formula  symmetry  case  functional  remark  substitution energy E_sub [eV]
YPd4Zn8  C2/m  Cd dopant on a Zn site (CdZn) (12-fold site), 1 in every 16 substituted  AM05  doubtful: it includes the strain energy of another functional's geometry  0.48
NbSeO5  P1  Ta dopant on a Nb site (TaNb) (6-fold site), 1 in every 4 substituted  DFT-r2SCAN  -  -0.66
SnWO5  C2  Al dopant on a Sn site (AlSn), 1 in every 4 substituted  DFT-r2SCAN  -  -1.72
Hf4SeS  P-6m2  Ti dopant on a Hf site (TiHf) (3-fold site), 1 in every 16 substituted  r2SCAN+SOC  -  0.26
Hg3STe2  C2  Sb dopant on a Te site (SbTe), 1 in every 8 substituted  vdW-DF2  doubtful: it includes the strain energy of another functional's geometry  0.76
InGa3Se3S  R3m  Al dopant on a Ga site (AlGa) (next to 1 Ga and 3 S), 1 in every 12 substituted  PET-OMat-S+D3(BJ) (machine-learned potential)  -  -0.45
In3Ga5N8  Cm  Ge dopant on an In site (GeIn) (site 2 of 3), 1 in every 6 substituted  MS-PBEl  doubtful: it includes the strain energy of another functional's geometry  0.14
Ga2SiS  I-42d  Zn dopant on a Ga site (ZnGa), 1 in every 20 substituted  DFT (LDA)  doubtful: it includes the strain energy of another functional's geometry  0.76
orthorhombic MnAl6  -  In dopant on a Mn site (InMn), 1 in every 4 substituted  DFT-HSE06  -  1.99
YSc2Rh3  P4/mmm  Au substituting for Rh (13-fold site), 1 in 12  rMS-RPBEl  doubtful: it includes the strain energy of another functional's geometry  0.23
BaPd3Ge  Imma  Ag dopant on a Pd site (AgPd) (site 2 of 2), 1 in every 18 substituted  DFT-PBEsol  -  0.74
majindeite (Mg2Mo3O8)  -  Bi dopant on a Mo site (BiMo), 1 in every 6 substituted  SOGGA11  doubtful: it includes the strain energy of another functional's geometry  5.19
Zr3Co2PtAl3  P-62m  Ru substituting for Co, 1 in 6  optB88-vdW  doubtful: it includes the strain energy of another functional's geometry  -0.14
TiNbV4  F-43m  Zr substituting for Nb, 1 in 4  r2SCAN+SOC  -  0.46
AgAlO2  P63/mmc  Cu substituting for Ag, 1 in 8  vdW-DF3-opt2  -  -0.20
Ga6TeSe2S3  P3m1  Cd substituting for Ga (site 3 of 6), 1 in 18  DFT (LDA)  doubtful: it includes the strain energy of another functional's geometry  0.79
TiNb3C2As2  P3m1  Zr dopant on a Ti site (ZrTi), 1 in every 4 substituted  DFT-PBEsol  -  0.01
Au4Ag5InSn2  P3m1  Zn dopant on a Sn site (ZnSn) (site 1 of 2), 1 in every 8 substituted  DFT-PBEsol  -  -0.56
perovskite ZnGeO3  Pnma  Ga dopant on a Ge site (GaGe), 1 in every 8 substituted  WC  doubtful: it includes the strain energy of another functional's geometry  0.96
β′-Mg9Si5  -  Bi dopant on a Si site (BiSi) (site 3 of 3), 1 in every 10 substituted  rSCAN  doubtful: it includes the strain energy of another functional's geometry  0.15
Y3ZrRh4  P4/mmm  Hf dopant on an Y site (HfY) (14-fold site), 1 in every 12 substituted  PET-OMat-S (machine-learned potential)  -  0.08
Ga2S2Se  I41md  Hg dopant on a Ga site (HgGa), 1 in every 12 substituted  r2SCAN+D3(BJ)  doubtful: it includes the strain energy of another functional's geometry  2.61
In4Ga3AlN8  Cmm2  Si substituting for In (site 3 of 3), 1 in 8  DFT-PBEsol  -  -1.87
Ta5C2N3  Cm  Nb substituting for Ta (site 5 of 5), 1 in 15  vdW-DF-cx  doubtful: it includes the strain energy of another functional's geometry  0.03
YNb2Pd9  I4/mmm  Co dopant on a Pd site (CoPd) (site 1 of 4), 1 in every 18 substituted  optPBE-vdW  doubtful: it includes the strain energy of another functional's geometry  1.75
WFe2Ni  P4/mmm  Co dopant on a Fe site (CoFe), 1 in every 16 substituted  DFT-r2SCAN  doubtful  -0.14
Ag3PSe4  Pmn21  Ge substituting for Se (site 1 of 3), 1 in 16  PET-OMat-S (machine-learned potential)  -  1.16
CsK2YbP2O8  P-3m1  Se dopant on an O site (SeO) (site 1 of 2), 1 in every 16 substituted  DFT-HSE06  doubtful: it includes the strain energy of another functional's geometry  3.02
Ti2GaC MAX phase  P63/mmc  Tl dopant on a Ga site (TlGa), 1 in every 8 substituted  DFT-HSE06  -  0.88
Ca2Rh3P  R-3m  Ni dopant on a Rh site (NiRh), 1 in every 12 substituted  DFT (LDA)  doubtful: it includes the strain energy of another functional's geometry  0.40
BeLa3LuS7  P63  Sb dopant on a S site (SbS) (site 1 of 3), 1 in every 14 substituted  SOGGA  -  3.72
SiO2  P1  S dopant on an O site (SO) (site 8 of 8), 1 in every 40 substituted  DFT-PBEsol  -  3.69